compound & space group & system & theory & result \\
\hline
Mo2MnB2 (molybdenum manganese boride) & No. 127 & (1 1 1) face & r2SCAN & E_surf 3.38 J m-2 \\
Li9BaZn3 & C2/m & - & Meep, on r2SCAN & 365 nm extinction ratio as a wire-grid polarizer 12.8 dB; optical transmission through the wire-grid polarizer (WGP) at 365 nm 57 % \\
Ba2HgS3 (barium mercury sulfide) & No. 62 & - & r2SCAN+rVV10 & formation energy per atom -1.76 eV per atom \\
Li2ZnMnF6 (lithium zinc manganese fluoride) & No. 146 & - & r2SCAN & formation energy per atom -2.90 eV per atom \\
(1 0 0) o-triiron boride surface & - & - & r2SCAN & work function φ 4.02 eV \\
intermetallic La3Au3Bi4 & No. 220 & - & HSE06 & computed direct gap Eg^dir 0.80 eV \\
intermetallic Ti3Mn & No. 71 & - & r2SCAN & formation energy per atom -0.06 eV per atom \\
ordered Mg0.75Zn0.25Se & No. 215 & - & HSE06 & average volume per atom 25.6 A^3/atom \\
InNb3O9 (indium niobium oxide) & No. 4 & (1 0 2) face & r2SCAN+rVV10 & E_surf 1.01 J m-2 \\
Mg2TaN3 (magnesium tantalum nitride) & No. 36 & temperature: 300 & Boltzmann equation in PET-OMAD, on a structure that the potential relaxed and DFT didn't & relative coherence contribution to the lattice thermal conductivity at 300 K (BTE, machine-learned potential) 0.51 %; four-phonon scattering fraction for heat-carrying phonons at 300 K (BTE, MLIP) 2.7 %; phonon mean free path at 50% cumulative lattice thermal conductivity at 300 K (BTE, machine-learning potential) 150.0 nm; κL along a at 300 K (MLIP, BTE) 26.63 W/m·K; MLIP-based phonon thermal conductivity in the b direction at 300 K from Boltzmann transport theory 27.06 W/m·K; phonon thermal conductivity along the c axis at 300 K from the BTE with an ML potential 32.28 W/m·K \\
AgCdGaTe3 (silver cadmium gallium telluride) & No. 8 & - & r2SCAN & lattice contribution to the thermal conductivity at 300 K, maximized over direction (Boltzmann equation, r2SCAN functional) 2.22 W/m·K \\
Y3GaO (yttrium gallium oxide) & No. 63 & - & r2SCAN & max. atomic moment 0.11 Bohr magnetons; magnetic polarization J 0.00 T; abs((N_↑ − N_↓)/(N_↑ + N_↓)) at EF 0.00 % \\